Simulation summary

cesium hexafluoroplatinate(IV) [Fm-3m, #225] was studied in DFT-r2SCAN, where its mean Bader charge (Cs) equals 0.94 e, its mean Bader charge (Pt) equals 1.98 e and its mean Bader charge (F) equals -0.64 e.

CaCu2ZnSi [Imm2] was studied in DFT-r2SCAN, where its mean Bader charge (Ca) equals 1.41 e, its mean Bader charge (Cu) equals -0.43 e, its mean Bader charge (Zn) equals -0.06 e and its mean Bader charge (Si) equals -0.49 e.

Sc3ZrFe [Pnma] was studied in DFT-r2SCAN, where its mean Bader charge (Sc) equals 1.04 e, its mean Bader charge (Zr) equals -0.27 e and its mean Bader charge (Fe) equals -2.84 e.

La₃Pd₄Ga₄ [Immm, #71] was studied in DFT-r2SCAN, where its mean Bader charge (La) equals 1.47 e, its mean Bader charge (Pd) equals -1.08 e and its mean Bader charge (Ga) equals -0.02 e.